tetragonal Ir₃In₂Al (P4/mmm) by hybrid DFT (HSE06) → lowest optical phonon frequency at Γ (imaginary shown as negative) 64.09 cm⁻¹
hexagonal Mo₂Co₃Ni (P6̄m2) by PET-OMat-S (machine-learned potential) → lowest optical phonon frequency at Γ (imaginary shown as negative) 72.44 cm⁻¹
tetragonal MgCd₂S₃ (I4̄m2) by DFT (r2SCAN) → lowest optical phonon frequency at Γ (imaginary shown as negative) 52.20 cm⁻¹, orientation-averaged phonon thermal conductivity at 300 K 9.806 W m⁻¹ K⁻¹, κ_L (⊥ c, 300 K) 10.85 W m⁻¹ K⁻¹, κ_l,avg (300 K, no isotope scattering) 10.11 W m⁻¹ K⁻¹
NiAgAl2 (R3m) by PET-OMat-S (machine-learned potential) → lowest optical phonon frequency at Γ (imaginary shown as negative) 78.24 cm⁻¹